Simulation summary

Within PBEsol, Zr5Si4 [R-3m] (+1.5% equibiaxial strain in (0001)) is found to have a density of states within about 0.2 eV of the Fermi level of 0.378 states/eV per atom and a mean in-plane stress, positive in tension of 1.112 GPa.